When an O atom (bonded to 1 In and 2 Ga; 2.46 Å from the defect) at an O vacancy holding two H (charge +2; as one H on metal and a hydroxyl; the missing O was bonded to 1 In and 3 Ga; nearest metals Ga at 1.9 Å, Ga at 2.2 Å, Ga at 2.3 Å, In at 2.5 Å and Ga at 3.6 Å) in amorphous In-Ga oxide (In:Ga = 1:5) is calculated with LAK on r2SCAN geometries (remark: such values missed their lab check; a learned potential made the glass), the quadrupole coupling C_Q of ¹⁷O is 4.78 MHz.

We ran PBE0-D3(BJ)//ωB97X-D3(BJ) on the insertion reaction Al(CH$_{3}$)$_{3}$ + SiH$_{2}$ → Al(SiH$_{2}$CH$_{3}$)(CH$_{3}$)$_{2}$ in the gas phase and found that its reaction enthalpy at 298 K is -240.4 kJ/mol.

We ran hybrid DFT (HSE06) on an O vacancy near the interface of amorphous Al2O3 on amorphous In3GaZn2O8 (2.6 Å into the amorphous In3GaZn2O8 from interface 1, total charge +1, reaction: H in the O vacancy → the vacancy + H on a nearby anion) (remark: one path at one site in one model; an end point may not be fully relaxed; more than one step, with one saddle converged; not checked against measurements) and found that its forward barrier is 1.37 eV.

We ran DFT-LDA on (Ca, Hf)-codoped Al$_{0.67}$Sc$_{0.33}$N in the rocksalt structure (2.08% and 2.08% of cation sites, respectively) (stress-free, Al$_{30}$Sc$_{16}$HfCaN$_{48}$ SQS supercell, one configuration) (remark: not checked against measurements) and found that its lattice constant a is 4.206 Å.